Within DFT-r2SCAN, the 99Ru Mössbauer spectrum of trigonal V4Mo2Ru3 (P-3m1, #164) is found to have a mean isomer shift against Ru metal of 0.13 mm/s.

The 99Ru Mössbauer spectrum of orthorhombic V6WRu5 (Cmmm, #65) was studied in DFT-r2SCAN, where its mean isomer shift against Ru metal equals 0.08 mm/s.

Within DFT-r2SCAN, the 99Ru Mössbauer spectrum of hexagonal Nd5Ru19P12 (P-62m, #189) is found to have a mean isomer shift against Ru metal of -0.41 mm/s.

The 99Ru Mössbauer spectrum of monoclinic Ru2Rh (C2/m, #12) was studied in DFT-r2SCAN, where its mean isomer shift against Ru metal equals -0.01 mm/s.

Within DFT-r2SCAN, the 99Ru Mössbauer spectrum of orthorhombic Hf5NbRu6 (Immm, #71) is found to have a mean isomer shift against Ru metal of -0.08 mm/s.

Within DFT-r2SCAN, the 99Ru Mössbauer spectrum of V6Ru5Pt (Cmmm) is found to have a mean isomer shift against Ru metal of 0.04 mm/s.

Within DFT-r2SCAN, the 99Ru Mössbauer spectrum of orthorhombic CoRu5Ir6 (Immm, #71) is found to have a mean isomer shift against Ru metal of -0.11 mm/s.

Within DFT-r2SCAN, the 99Ru Mössbauer spectrum of orthorhombic Hf5TaRu6 (Immm, #71) is found to have a mean isomer shift against Ru metal of -0.09 mm/s.

Within DFT-r2SCAN, the 99Ru Mössbauer spectrum of Zr3Ru2 (P4/mmm) is found to have a mean isomer shift against Ru metal of -0.04 mm/s.

Within DFT-r2SCAN, the 99Ru Mössbauer spectrum of rhombohedral Sc3MgRu4 (R-3m, #166) is found to have a mean isomer shift against Ru metal of -0.20 mm/s.

The 99Ru Mössbauer spectrum of orthorhombic Hf6Ru5Rh (Immm, #71) was studied in DFT-r2SCAN, where its mean isomer shift against Ru metal equals -0.10 mm/s.

The 99Ru Mössbauer spectrum of orthorhombic V5CrRu6 (Cmmm, #65) was studied in DFT-r2SCAN, where its mean isomer shift against Ru metal equals 0.06 mm/s.

The 99Ru Mössbauer spectrum of Hf2Ru3Si4 (C2/c) was studied in DFT-r2SCAN, where its mean isomer shift against Ru metal equals -0.35 mm/s.

The 99Ru Mössbauer spectrum of orthorhombic Y2Ru4IrB4 (Fmmm, #69) was studied in DFT-r2SCAN, where its mean isomer shift against Ru metal equals -0.13 mm/s.

Within DFT-r2SCAN, the 99Ru Mössbauer spectrum of tetragonal Ru3RhAl4 (I4/mmm, #139) is found to have a mean isomer shift against Ru metal of -0.41 mm/s.

Within DFT-r2SCAN, the 99Ru Mössbauer spectrum of tetragonal Zr5MnRu4 (P4/mmm, #123) is found to have a mean isomer shift against Ru metal of -0.02 mm/s.

The 99Ru Mössbauer spectrum of Ta3Ru5B2 (P4/mbm) was studied in DFT-r2SCAN, where its mean isomer shift against Ru metal equals -0.13 mm/s.

The 99Ru Mössbauer spectrum of Ru4AgGa5 (P4/mmm) was studied in DFT-r2SCAN, where its mean isomer shift against Ru metal equals -0.62 mm/s.

Within DFT-r2SCAN, the 99Ru Mössbauer spectrum of tetragonal Nb4VRu5 (P4/mmm, #123) is found to have a mean isomer shift against Ru metal of 0.06 mm/s.

The 99Ru Mössbauer spectrum of monoclinic Ta6Ru5Rh (C2/m, #12) was studied in DFT-r2SCAN, where its mean isomer shift against Ru metal equals 0.01 mm/s.

Within DFT-r2SCAN, the 99Ru Mössbauer spectrum of monoclinic La4Ru2Cu (Cm, #8) is found to have a mean isomer shift against Ru metal of 0.17 mm/s.

The 99Ru Mössbauer spectrum of orthorhombic Ru3Rh (Pmmn, #59) was studied in DFT-r2SCAN, where its mean isomer shift against Ru metal equals -0.01 mm/s.

Within DFT-r2SCAN, the 99Ru Mössbauer spectrum of V5Ru3 (Cmmm) is found to have a mean isomer shift against Ru metal of 0.16 mm/s.

Within DFT-r2SCAN, the 99Ru Mössbauer spectrum of orthorhombic ScTaRu2 (Pmma, #51) is found to have a mean isomer shift against Ru metal of -0.06 mm/s.